Calculations on monoclinic SbSe2Sn [#11] with hybrid DFT (HSE06) (remark: doubtful: it includes the strain energy of another functional's geometry) yield a formation energy of -0.21 eV atom⁻¹.
Calculations on tetragonal CuKPS4 [#82] with PBEsol+DMFT yield a maximum PM-phase persistent d-shell moment of 0.145 μB and a largest instantaneous d-electron local moment of 0.498 μB.
With r2SCAN+D4, we obtain for triclinic C12H10CuN12 [#2] (biaxially strained by -0.75% in the (001) plane) a computed band gap Eg of 1.86 eV.
Calculations on rhombohedral Co2Cu3Mo3 [#155] (fixed Mo3Rh2Cu3 cell) with DFT (PBEsol) yield a computed band gap Eg of 0.00 eV.